clean Ta(110), surface Ta atom (bonded to 10 Ta, and to N of the adsorbate; level with the adsorbate-free surface's top heavy atom; one of 3 alike) beside the adsorbed product of the step NH2* → NH* + H* (earlier: NH2 is adsorbed alone), coverage 0.81 per nm² / RPBE ΔSCF on r²SCAN+rVV10 geometries (remark: the product may have lower forms) / Ta 4f7/2 core-level binding energy relative to E_F (calibrated against one experimental peak) 22.04 eV / ΔE_B(Ta 4f7/2) relative to the substrate line 0.47 eV
bare θ-TaN(0001), ending in Ta, surface Ta atom (bonded to 3 N, and to 2 C and O of the adsorbate; level with the adsorbate-free surface's top heavy atom; one of 2 alike) beside reacted hexafluoroacetylacetone (enol) (split into C5HF6O2 (on Ta) and H (on Ta)), coverage 1.12 per nm² / r²SCAN ΔSCF on r²SCAN+rVV10 geometries (remark: its lab check passed, but had no case like this; the surface is metastable, as it has a lower form; its calibration, in a metal, may not carry over; other products may be lower) / Ta 4f7/2 core-level binding energy relative to E_F (calibrated against one experimental peak) 22.92 eV